{"formula": "monoclinic C8H6O5Pb", "sg": "P21/c", "xc": "r2SCAN+rVV10", "elastic constant (C44) [GPa]": 10.1, "elastic constant (C55) [GPa]": 33.6, "elastic constant (C66) [GPa]": 7.8, "elastic constant (C15) [GPa]": 32.3, "elastic constant (C25) [GPa]": 2.8, "elastic constant (C35) [GPa]": 23.7}
{"formula": "tetragonal Co2CuGe", "sg": "I4/mmm", "xc": "DFT-r2SCAN", "elastic constant (C11) [GPa]": 298, "elastic constant (C12) [GPa]": 75.0, "elastic constant (C13) [GPa]": 147, "elastic constant (C33) [GPa]": 209, "elastic constant (C44) [GPa]": 127, "elastic constant (C66) [GPa]": 51.7}